DFT results

Formula, Symmetry, System, experiment, Theory, Remark, Result
Ba3SnS, Pnma, -, -, r2SCAN+rVV10, -, net magnetization 0.00 Bohr magnetons per atom
CrIr5Mn5PdRh, #107, -, -, r²SCAN, -, ρ 13.96 g/cc; energy relative to the most stable decomposition products 30 meV per atom; cohesion energy 5.38 eV atom⁻¹; D(E_F) 0.60 per eV per atom
Ho3Ni6Ga2, Im-3m, -, -, r²SCAN, -, shear modulus 60 GPa; Young's modulus of elasticity 152 GPa
osmium arsenide (OsAs4), #14, (011) facet, -, r2SCAN+rVV10, -, surface energy 1.12 J/m^2
potassium mercury telluride (K16Hg5Te8), #123, (101) facet, -, r²SCAN, -, ionization energy 3.34 eV
MnS2Sc2Se2, #8, -, -, r²SCAN, -, K_0 61 GPa
LaCl3, Cmcm, -, "LaCl3 (P63/m): cohesive energy 4.84 eV per atom (heats of formation); LaCl3 (hexagonal, P63/m): density 3.842 g/cm³ (293 K)", r²SCAN, -, ρ 3.83 g/cc; energy relative to the most stable decomposition products 34 meV per atom; cohesion energy 4.72 eV atom⁻¹
magnesium zinc oxide (Mg5Zn2O7), #166, gallium dopant on a magnesium site, -, a hydrogen-like model (on r2SCAN's band mass), a hydrogen-like estimate, Ga donor level below the conduction band minimum (HSE06) 0.03 eV; deepest defect transition level measured from the nearer of the VBM and CBM (HSE06) 0.03 eV
tungsten cobalt boride (WCoB), #62, -, -, r²SCAN, -, net magnetization 0.00 Bohr magnetons per atom
AlCo2Ru3Sc8Zr4, #71, -, -, r²SCAN, -, K_0 96 GPa
Y2PdAu3 intermetallic, #99, (110) facet, -, LDA, -, surface energy 1.18 J/m^2
strontium aluminum carbide (Sr2Al8C7), #166, -, -, r²SCAN, -, K_0 140 GPa
yttrium actinium sulfide (Y2AcS4), #63, (131) facet, -, PBEsol, -, surface energy 0.75 J/m^2
B4AsP3, Pmn21, -, -, HSE06, -, cell volume per atom 12.0 A^3/atom
CaGaGeN3, #9, copper dopant on a gallium site, -, "the study of a defect (r2SCAN, against HSE06's band edges)", -, defect formation energy at mid-gap under the most favorable growth conditions 3.35 eV
manganese aluminum boride (Mn4AlB5), #63, -, -, r²SCAN, -, ρ 5.68 g/cc; energy relative to the most stable decomposition products 47 meV per atom; cohesion energy 5.10 eV atom⁻¹; D(E_F) 0.31 per eV per atom
ClGaS3Sb2Se, #11, -, -, r2SCAN+rVV10, -, ρ 4.19 g/cc; energy relative to the most stable decomposition products 47 meV per atom; cohesion energy 3.27 eV atom⁻¹
chalcopyrite silver indium sulfide, #122, -, "band gap 1.9 eV (chalcopyrite, 298 K, low-temperature form)", DD-r2SCANH with spin-orbit coupling, -, calculated VBM–CBM gap 1.74 eV
Ti2Re intermetallic, #164, -, -, "RPA on RPBE's orbitals, for r2SCAN's lowest face", -, surface formation energy calculated within the random-phase approximation (RPA) 2.59 J/m^2
SrHfN2, P63/mmc, -, -, HSE06, -, calculated VBM–CBM gap 1.45 eV
D019 MoRh3, -, -, -, r²SCAN, -, K_0 297 GPa
tantalum vanadium carbide (TaVC2), #141, (100) facet, -, r²SCAN, -, workfunction 3.92 eV
InN3O2P2, #8, (111) facet, -, r²SCAN, may be polar, surface energy 1.65 J/m^2
HfGa2Al intermetallic, #139, (100) facet, -, r²SCAN, -, workfunction 4.09 eV
Sc4Te5, I4/m, -, -, r²SCAN, -, calculated VBM–CBM gap 0.00 eV
Ba2Mo2O4(OH)F7, P-1, -, -, r²SCAN, -, cell volume per atom 13.9 A^3/atom
bismuth ruthenium oxide (BiRuO4), #14, neutral vacancy on the bismuth sublattice, -, r²SCAN, -, net moment change per monovacancy (ΔM_vac) 0.01 μB
Zr5Ni2, P63/mmc, -, -, r²SCAN, -, net magnetization 0.00 Bohr magnetons per atom
Zr2Se, P4/nmm, -, -, r²SCAN, -, formation enthalpy -0.99 eV atom⁻¹
scandium hafnium carbide (ScHf3C4), #221, -, -, r²SCAN, -, ρ 10.44 g/cc; energy relative to the most stable decomposition products 49 meV per atom; cohesion energy 7.61 eV atom⁻¹; D(E_F) 0.27 per eV per atom
lithium tantalum sulfide (LiTa2S6), #162, (2-1-11) facet, -, r2SCAN+D4, -, surface energy 0.23 J/m^2
samarium lutetium manganese oxide (Sm2LuMnO6), #14, -, -, r2SCAN+U, -, K_0 142 GPa